Computed values

Compound; Symmetry; Functional; Result
FrMgAlF6; Imma; DFT (r2SCAN); "hole eff. mass (b direction) 8.9 m0; mh* (∥ c) 27 m0; hole effective mass along the a axis 43 m0"
Rb3KAu6S5; P31m; r²SCAN+rVV10; "valence-band hole effective mass within the ab plane 4.2 m0; mh* (∥ c) 2.1 m0"
YF3; Cmcm; DFT (r2SCAN); "hole eff. mass (b direction) 2.7 m0; hole effective mass along the a axis 7.1 m0; mh* (∥ c) 7.4 m0"
YbAgMo2O8; I-4; DFT (r2SCAN); "valence-band hole effective mass within the ab plane 8.9 m0; mh* (∥ c) 24 m0"
CuTaF6; C2/m; r²SCAN+rVV10; "hole mass mh at 11 degrees from [10−1] 3.0 m0; hole mass mh at 16 degrees from [101] 4.6 m0; hole eff. mass (b direction) 25 m0"
PbSbS2Cl; P2_1/m; r²SCAN+rVV10; "hole eff. mass (b direction) 0.84 m0; mh at 3° to [100] 1.4 m0; hole eff. mass (3° from ab-plane normal) 6.4 m0"
Li4HfRuO6; C2; DFT (r2SCAN); "hole effective mass along the a axis 2.2 m0; hole eff. mass (b direction) 23 m0"
Ba2B10O17; P-1; DFT (r2SCAN); "effective mass of holes at 15° to the bc-plane normal 5.5 m0; mh at 10° to [001] 8.2 m0; hole mass mh at 22 degrees from [11−1] 12 m0"
C3H12F3N; Pnma; r²SCAN+rVV10; "hole eff. mass (b direction) 7.8 m0; hole effective mass along the a axis 18 m0; mh* (∥ c) 26 m0"
TlPbMnCl6; P1; r²SCAN+U+rVV10; "hole mass mh at 19 degrees from [10−1] 2.3 m0; hole effective mass at 22° from the b axis 8.2 m0; hole mass mh at 21 degrees from [1−11] 12 m0"
Cs2LiCuCl6; I4/mmm; r²SCAN+rVV10; "valence-band hole effective mass within the ab plane 3.7 m0; mh* (∥ c) 1.8 m0"
BaScHO2; P3_221; DFT (r2SCAN); "valence-band hole effective mass within the ab plane 2.0 m0; mh* (∥ c) 1.4 m0"
K4Au6S5; P-62c; r²SCAN+rVV10; "valence-band hole effective mass within the ab plane 3.8 m0; mh* (∥ c) 3.6 m0"
KFeCr2O8; C2/m; r²SCAN+U; "hole eff. mass (b direction) 2.1 m0; mh at 8° to [100] 4.1 m0; hole eff. mass (8° from ab-plane normal) 32 m0"
KCdGeAs2; P-1; r²SCAN+rVV10; "hole eff. mass (11° from ab-plane normal) 0.37 m0; hole effective mass at 3° from the b axis 1.7 m0; effective mass of holes at 2° to the bc-plane normal 36 m0"
CuCoCl3; C2/m; r²SCAN+U+rVV10; "hole eff. mass (b direction) 1.6 m0; hole effective mass along the a axis 4.0 m0"
C6H4CdN6O8Pb2; C2/c; r²SCAN+rVV10; "mh at 16° to [001] 1.8 m0; hole eff. mass (b direction) 1.8 m0; effective mass of holes at 16° to the bc-plane normal 7.1 m0"
TlBiCo2Cl8; R-3; r²SCAN+U+rVV10; "valence-band hole effective mass within the ab plane 9.8 m0; mh* (∥ c) 16 m0"
Rb3NbF7; Cm; DFT (r2SCAN); hole eff. mass (b direction) 48 m0
K3Na2AuP2; P6_3/mmc; r²SCAN+rVV10; "valence-band hole effective mass within the ab plane 2.8 m0; mh* (∥ c) 2.1 m0"
Rb3TlU2Te6; C2/m; r²SCAN+rVV10; "mh at 6° to [001] 1.6 m0; hole eff. mass (b direction) 1.9 m0; effective mass of holes at 6° to the bc-plane normal 13 m0"
InGa3O6; Cm; DFT (r2SCAN); "mh* (∥ c) 0.66 m0; hole eff. mass (b direction) 10 m0"
BaLuAgSe3; Cmcm; r²SCAN+rVV10; "hole effective mass along the a axis 0.35 m0; mh* (∥ c) 0.90 m0; hole eff. mass (b direction) 1.2 m0"
RaIr4S8; C2/m; DFT (r2SCAN); "mh at 14° to [001] 2.4 m0; effective mass of holes at 14° to the bc-plane normal 2.9 m0; hole eff. mass (b direction) 3.5 m0"